Simulation summary

With TASK, we obtain for As on Ga's site with added H near the interface of Al2O3 on As-terminated In0.5Ga0.5As(001) (5.5 Å into the In0.5Ga0.5As from interface 1, the upper As-terminated (001) face of In0.5Ga0.5As against Al2O3) (remark: one site in one model; a metastable level in HSE06; the same calculation in HSE06 missed its lab check) a Fermi level position above the In$_{0.5}$Ga$_{0.5}$As VBM where the stable charge state changes between 0 and -1 of 0.59 eV.